[optB86b-vdW on r²SCAN geometries] Ru-Al compound Ru2Al3 in #139, vacancy-assisted calcium migration, occupying the Ru lattice site, associated with a missing Ru atom (remark: not checked against measurements): vacancy–solute binding energy, positive for attraction = 1.29 eV
[PBEsol on r²SCAN geometries] Mo2C in Pbcn, La migration by the vacancy mechanism, on Mo's site, paired with a vacancy of Mo, axes a < c < b (remark: not checked against measurements): vacancy–solute binding energy, positive for attraction = 2.96 eV
[RPBE on r²SCAN geometries] Ni-Al compound Ni2Al3 in #164, vacancy-assisted potassium migration, occupying the Ni lattice site, associated with a missing Ni atom (remark: not checked against measurements; the host rearranges differently round the pair and the lone vacancy; in the lowest pair an atom of Al has filled the Ni vacancy and left its own site empty): vacancy–solute binding energy, positive for attraction = 2.63 eV
[r2SCAN meta-GGA] Ti2N in P42/mnm, La migration by the vacancy mechanism, on Ti's site, paired with a vacancy of Ti (remark: not checked against measurements; the host rearranges differently round the pair and the lone vacancy): vacancy–solute binding energy, positive for attraction = 1.88 eV
[RPBE on r²SCAN geometries] Os-Al compound OsAl in #221, vacancy-assisted tantalum migration, occupying the Al lattice site, associated with a missing Al atom (remark: not checked against measurements; in the lowest pair an atom of Os has filled the Al vacancy and left its own site empty): vacancy–solute binding energy, positive for attraction = 0.02 eV
[r2SCAN meta-GGA] zirconium carbide (ZrC) in #225, vacancy-assisted zinc migration, occupying the C lattice site, associated with a missing C atom (remark: not checked against measurements): vacancy–solute binding energy, positive for attraction = 0.10 eV
[optB86b-vdW on r²SCAN geometries] MoN in Pnma, Mg migration by the vacancy mechanism, on Mo's site, paired with a vacancy of Mo, axes b < c < a (remark: not checked against measurements; the perfect host can distort, which makes this less sure; a structure wasn't relaxed in its final electronic state): vacancy–solute binding energy, positive for attraction = 0.29 eV
[RPBE on r²SCAN geometries] niobium carbide (NbC) in #225, vacancy-assisted beryllium migration, occupying the Nb lattice site, associated with a missing Nb atom (remark: not checked against measurements; the ideal crystal is unstable in this method): vacancy–solute binding energy, positive for attraction = -0.16 eV
[RPBE on r²SCAN geometries] nickel silicide (Ni3Si) in #221, vacancy-assisted osmium migration, occupying the Ni lattice site, associated with a missing Ni atom (remark: not checked against measurements): vacancy–solute binding energy, positive for attraction = 0.19 eV
[PBEsol on r²SCAN geometries] iridium oxide (IrO2) in #136, vacancy-assisted beryllium migration, occupying the Ir lattice site, associated with a missing Ir atom (remark: not checked against measurements; a structure wasn't relaxed in its final electronic state): vacancy–solute binding energy, positive for attraction = -0.01 eV
[optB86b-vdW on r²SCAN geometries] niobium boride (NbB2) in #191, vacancy-assisted rhodium migration, occupying the Nb lattice site, associated with a missing Nb atom (remark: not checked against measurements): vacancy–solute binding energy, positive for attraction = -0.03 eV
[PBEsol on r²SCAN geometries] nickel silicide (NiSi2) in #225, vacancy-assisted tin migration, occupying the Si lattice site, associated with a missing Si atom (remark: not checked against measurements): vacancy–solute binding energy, positive for attraction = 0.48 eV
[optB86b-vdW on r²SCAN geometries] palladium silicide (Pd2Si) in #189, vacancy-assisted tantalum migration, occupying the Pd lattice site, associated with a missing Pd atom (remark: not checked against measurements): vacancy–solute binding energy, positive for attraction = 0.17 eV
[r2SCAN meta-GGA] MoP in P-6m2, Ta migration by the vacancy mechanism, on Mo's site, paired with a vacancy of Mo (remark: not checked against measurements; a structure wasn't relaxed in its final electronic state): vacancy–solute binding energy, positive for attraction = 0.10 eV
[RPBE on r²SCAN geometries] Rh-Al compound RhAl in #221, vacancy-assisted titanium migration, occupying the Al lattice site, associated with a missing Al atom (remark: not checked against measurements): vacancy–solute binding energy, positive for attraction = 0.07 eV
[RPBE on r²SCAN geometries] RuSi in Pm-3m, Sc migration by the vacancy mechanism, on Si's site, paired with a vacancy of Si (remark: not checked against measurements): vacancy–solute binding energy, positive for attraction = 0.03 eV